DFT results

* monoclinic CoNiSi4 (space group C2/m), (001) in-plane biaxial strain of +3%: GFN1-xTB (tight binding) strain energy per atom 8.843 meV atom⁻¹, avg. in-plane stress (+ = tension) 3.232 GPa
* rhombohedral ordered Ge2.5Si0.5N4 (space group R-3m), (11-20) in-plane biaxial strain of +2.25%: PET-MAD-S 1.6+D3(BJ) (machine-learned potential) strain energy per atom 17.17 meV atom⁻¹, avg. in-plane stress (+ = tension) 12.36 GPa
* Ca4Al6O13 (space group I-43m), -1% biaxial strain in the (001) plane: GGA-PBE strain energy per atom 1.311 meV atom⁻¹, avg. in-plane stress (+ = tension) -1.250 GPa
* tetragonal Ba2HgFeS4 (space group P4/mmm), (110) in-plane biaxial strain of -1%: SevenNet-l3i5 (machine-learned potential) strain energy per atom 1.515 meV atom⁻¹, avg. in-plane stress (+ = tension) -0.834 GPa
* rhombohedral InGaAl2P4 (space group R3m), (10-10) plane strained biaxially by +1.5%, remaining dimensions unchanged: MACE-MPA-0 (machine-learned potential) strain energy per atom 6.127 meV atom⁻¹, avg. in-plane stress (+ = tension) 2.865 GPa
* Si2GeO6 (space group C222), -2% biaxial strain in the (001) plane: DFT-LDA strain energy per atom 4.263 meV atom⁻¹, avg. in-plane stress (+ = tension) -2.219 GPa
* CaF2 (space group Fm-3m), +0.5% uniaxial strain along [001]: GGA-PBE strain energy per atom 0.051 meV atom⁻¹, uniaxial stress σ (positive in tension) 0.680 GPa
* InGa2Al2As5 (space group I-4m2), +3% biaxial strain in the (001) plane: GFN1-xTB (tight binding) strain energy per atom 7.639 meV atom⁻¹, avg. in-plane stress (+ = tension) 1.658 GPa
* rhombohedral InGa3AlSb5 (space group R3m), (0001) in-plane biaxial strain of +2%: GGA-PBE strain energy per atom 6.935 meV atom⁻¹, avg. in-plane stress (+ = tension) 1.736 GPa
* rock salt zinc oxide, (001) in-plane biaxial strain of -0.5%: GGA-PBEsol strain energy per atom 0.406 meV atom⁻¹, avg. in-plane stress (+ = tension) -1.193 GPa
* hexagonal WMoS2Se2 (space group P-6m2), (0001) in-plane biaxial strain of +0.5%: PBEsol+D3(BJ)-ATM strain energy per atom 0.771 meV atom⁻¹, avg. in-plane stress (+ = tension) 1.377 GPa
* wurtzite InSb (space group P63mc), -1.5% uniaxial strain along [1-100]: r²SCAN strain energy per atom 1.514 meV atom⁻¹, uniaxial stress σ (positive in tension) -0.908 GPa
* trigonal SnSi5C6 (space group P3m1), -2% strain applied along the [0001] axis: GFN1-xTB (tight binding) strain energy per atom 5.836 meV atom⁻¹, uniaxial stress σ (positive in tension) -8.149 GPa
* Cd3HgSe2Te2 (space group Pmm2), -3% biaxial strain in the (001) plane: DFT-LDA strain energy per atom 8.002 meV atom⁻¹, avg. in-plane stress (+ = tension) -1.399 GPa
* monoclinic MgCdZn2O4 (space group Cm), +3% strain along [010], no Poisson relaxation: PW91 strain energy per atom 5.974 meV atom⁻¹, uniaxial stress σ (positive in tension) 4.644 GPa
* AlBN2 (space group P-4m2), -3.6% biaxial strain in the (001) plane, other dimensions held: r²SCAN strain energy per atom 45.29 meV atom⁻¹, avg. in-plane stress (+ = tension) -26.35 GPa
* high tridymite (silica), +0.8% strain applied along the [0001] axis: non-SCC DFTB (tight binding) strain energy per atom 0.679 meV atom⁻¹, uniaxial stress σ (positive in tension) 1.690 GPa
* Ge2PBr, sheet, +2.4% uniaxial strain along a shortest lattice vector: PET-OMat-S (machine-learned potential) strain energy per atom 2.800 meV atom⁻¹, in-plane uniaxial stress (+ tensile, − compressive) 1.666 N/m
* rhombohedral ordered Mg0.5Zn0.5O (space group R-3m), (0001) plane strained biaxially by -1.5%, remaining dimensions unchanged: GGA-PBE strain energy per atom 5.920 meV atom⁻¹, avg. in-plane stress (+ = tension) -6.162 GPa
* Hf2Ti2CrC5 (space group R-3m), +2% biaxial strain in the (0001) plane, other dimensions held: PET-OMat-S (machine-learned potential) strain energy per atom 14.90 meV atom⁻¹, avg. in-plane stress (+ = tension) 10.72 GPa
* HfZr3O8 (space group Pmm2), +0.8% biaxial strain in the (100) plane: GGA-PBE strain energy per atom 1.089 meV atom⁻¹, avg. in-plane stress (+ = tension) 1.825 GPa
* tetragonal Fe3Co2Ni (space group P4/mmm), (001) in-plane biaxial strain of -3.6%: MEAM (force field) strain energy per atom 5.604 meV atom⁻¹, avg. in-plane stress (+ = tension) -1.476 GPa
* trigonal ordered ZnS0.75Se0.25 (space group P3m1), (0001) plane strained biaxially by +1.5%, remaining dimensions unchanged: Stillinger-Weber (force field) strain energy per atom 5.178 meV atom⁻¹, avg. in-plane stress (+ = tension) 2.640 GPa
* tetragonal Sr2ZrTiO6 (space group I4/m), -0.5% strain applied along the [001] axis: PET-MAD-S 1.6 (machine-learned potential) strain energy per atom 0.301 meV atom⁻¹, uniaxial stress σ (positive in tension) -1.442 GPa
* wurtzite copper(I) chloride (space group P6_3mc), (0001) in-plane biaxial strain of -1%: GFN1-xTB (tight binding) strain energy per atom 0.940 meV atom⁻¹, avg. in-plane stress (+ = tension) -0.722 GPa
* rhombohedral arsenic triiodide (AsI3) (space group R-3), +1.6% strain applied along the [1-100] axis: r2SCAN+D3(BJ) strain energy per atom 0.595 meV atom⁻¹, uniaxial stress σ (positive in tension) 0.316 GPa
* CaZnFe4O8 (space group R3m), -3% uniaxial strain along [1-100]: SevenNet-0 (machine-learned potential) strain energy per atom 5.161 meV atom⁻¹, uniaxial stress σ (positive in tension) -4.611 GPa
* tetragonal Ba3ZrTi2O9 (space group P4/mmm), +1.5% shear deformation between [110] and [001]: MACE-MPA-0 (machine-learned potential) (remark: doubtful: the cells may differ in a second way, such as a distortion that only some of them made, so their differences needn't come from the stated change) strain energy per atom -11.01 meV atom⁻¹
* rhombohedral NbMn (space group R-3m), +3% shear deformation between [1-100] and [0001]: PET-MAD-S 1.6 (machine-learned potential) strain energy per atom 1.750 meV atom⁻¹, shear stress σ_s 1.139 GPa
* rhombohedral ordered In0.4Al0.6N (space group R3m), (0001) in-plane biaxial strain of +2%: PET-MAD-S 1.6+D3(BJ) (machine-learned potential) strain energy per atom 11.94 meV atom⁻¹, avg. in-plane stress (+ = tension) 7.408 GPa
* orthorhombic GaBO2S (space group Ima2), +2.4% shear deformation between [010] and [001]: GGA-PBE strain energy per atom 0.509 meV atom⁻¹, shear stress σ_s 0.495 GPa
* monoclinic PdNi3Si4 (space group Pm), (100) plane strained biaxially by +2.25%, remaining dimensions unchanged: GFN1-xTB (tight binding) (remark: doubtful: it relaxed to a cell whose proportions differ from the given one's by over 8%) strain energy per atom 9.040 meV atom⁻¹, avg. in-plane stress (+ = tension) 3.856 GPa